First-principles data

With r2SCAN+rVV10, we obtain for triclinic LiW2O4I2Br3 (P-1) a density of 5.53 g/cm³, an energy above competing phases of 29 meV/atom and a cohesive energy of 4.57 eV/atom.
Calculations on orthorhombic Mg2TaN3 (Cmc2_1) with GGA-PBEsol yield a density of 5.73 g/cm³ and an energy above competing phases of 91 meV/atom.
Calculations on monoclinic Ta2Se (C2/m) with r2SCAN meta-GGA yield a density of 13.23 g/cm³, a cohesive energy of 6.62 eV/atom and a states at Fermi level of 0.377 per eV per atom.
With r2SCAN meta-GGA, we obtain for hexagonal ScTaN2 (P6_3/mmc) a density of 9.81 g/cm³ and a states at Fermi level of 0.007 per eV per atom.
Calculations on tetragonal Ge2SbO6 (P4_2/mnm) with r2SCAN meta-GGA yield a density of 6.24 g/cm³, an energy above competing phases of 178 meV/atom, a cohesive energy of 4.53 eV/atom and a states at Fermi level of 0.20 per eV per atom.
Calculations on monoclinic CsAlTe2 (C2/c) with r2SCAN+rVV10 yield a density of 4.41 g/cm³, an energy above competing phases of -106 meV/atom and a cohesive energy of 3.39 eV/atom.
Calculations on monoclinic MgZn3Sb4 (Pc) with r2SCAN+rVV10 yield a density of 5.87 g/cm³, an energy above competing phases of 24 meV/atom and a cohesive energy of 2.38 eV/atom.
With r2SCAN meta-GGA, we obtain for cubic ScNi2Ge (Fm-3m) a density of 7.34 g/cm³, an energy above competing phases of 120 meV/atom, a cohesive energy of 4.83 eV/atom and a states at Fermi level of 0.54 per eV per atom.
With r2SCAN meta-GGA, we obtain for hexagonal indium bismuthide (P6_3/mmc) a density of 9.07 g/cm³, a cohesive energy of 2.22 eV/atom and a states at Fermi level of 0.492 per eV per atom.
With r2SCAN meta-GGA, we obtain for orthorhombic Li2GeSe3 (Amm2) a density of 4.06 g/cm³, an energy above competing phases of 4 meV/atom and a cohesive energy of 3.34 eV/atom.
Calculations on W3SiC (Cmcm) with r2SCAN meta-GGA yield a density of 15.11 g/cm³, an energy above competing phases of 209 meV/atom, a cohesive energy of 7.19 eV/atom and a states at Fermi level of 0.57 per eV per atom.
With r2SCAN meta-GGA, we obtain for cubic Na3Al3Te2O12 (Ia-3d) a density of 4.37 g/cm³ and a cohesive energy of 4.84 eV/atom.
With r2SCAN+rVV10, we obtain for Mo2SiS6 (P-3m1) a density of 4.20 g/cm³, an energy above competing phases of 40 meV/atom and a cohesive energy of 4.79 eV/atom.
With r2SCAN meta-GGA, we obtain for tetragonal Ru4AlSi3 (P4/mmm) a density of 8.54 g/cm³, an energy above competing phases of 6 meV/atom, a cohesive energy of 6.08 eV/atom and a states at Fermi level of 0.18 per eV per atom.
With r2SCAN+U, we obtain for orthorhombic Y2Cu2O5 (Pnma) a density of 5.16 g/cm³ and an energy above competing phases of 49 meV/atom.
With r2SCAN+rVV10, we obtain for triclinic LiBi3S5 (P-1) a density of 5.88 g/cm³, an energy above competing phases of 32 meV/atom and a cohesive energy of 3.35 eV/atom.
With r2SCAN+rVV10, we obtain for monoclinic vanadium ditelluride (C2/m) a density of 6.52 g/cm³, an energy above competing phases of 101 meV/atom, a cohesive energy of 3.73 eV/atom and a states at Fermi level of 0.48 per eV per atom.
With r2SCAN meta-GGA, we obtain for rhombohedral W2Si3O12 (R-3c) a density of 4.38 g/cm³, an energy above competing phases of 59 meV/atom and a cohesive energy of 6.40 eV/atom.
With r2SCAN+U, we obtain for monoclinic LiAgCu2O4 (C2/m) a density of 6.01 g/cm³ and an energy above competing phases of 41 meV/atom.
Calculations on Sc2Hf2InGaN2 (P3m1) with r2SCAN meta-GGA yield a density of 8.44 g/cm³, an energy above competing phases of 60 meV/atom, a cohesive energy of 5.74 eV/atom and a states at Fermi level of 0.22 per eV per atom.
With r2SCAN meta-GGA, we obtain for Sb2O(SO4)2 (C2/c) a density of 4.18 g/cm³, an energy above competing phases of 21 meV/atom and a cohesive energy of 4.20 eV/atom.
With r2SCAN meta-GGA, we obtain for Al3BS6 (P21/c) a density of 2.05 g/cm³ and a cohesive energy of 4.49 eV/atom.
Calculations on cubic NaAuSn2Cl6 (Pa-3) with r2SCAN meta-GGA yield a density of 3.73 g/cm³, an energy above competing phases of 55 meV/atom and a cohesive energy of 3.06 eV/atom.
Calculations on TiCoSi (P-62m) with r2SCAN+rVV10 yield a density of 5.85 g/cm³, a cohesive energy of 5.66 eV/atom and a states at Fermi level of 0.391 per eV per atom.